Simulation summary

compound, space group, functional, CIE L*, CIELAB red-green coordinate a*, "CIELAB b* (+ yellow, − blue)", C* value in CIELAB color space
Ti4Nb3Pt2, P-3m1, DFT-r2SCAN, 86, -1, 3, 3
YCu2Al9, I41/amd, DFT-r2SCAN, 90, 0.00, 2, 2
Am2 O5 S2 Ti2, I4/mmm, DFT-r2SCAN, 53, -2, 1, 2
Sr3Ir4Si4, Immm, DFT-r2SCAN, 78, -1, 5, 6
Au1 C2 S1 Ti4, P-6m2, DFT-r2SCAN, 74, 5, 2, 6
ScPt2, I41/amd, DFT-r2SCAN, 78, 0.00, 0.00, 1
Ge3 Ni1 Pt2, C2/m, DFT-r2SCAN, 80, 0.00, 2, 2
Ca3 Cu1 Ga3 Ge2, P-62m, DFT-r2SCAN, 84, -3, 7, 7
Cu2 Si1, C2/m, DFT-r2SCAN, 83, 0.00, 2, 2
Rh6PtZn, C2/m, DFT-r2SCAN, 91, 0.00, 3, 3
Np1 Ru2 Si2, I4/mmm, DFT-r2SCAN, 75, -2, 6, 6
Co1 In1, P6/mmm, DFT-r2SCAN, 79, -3, 3, 4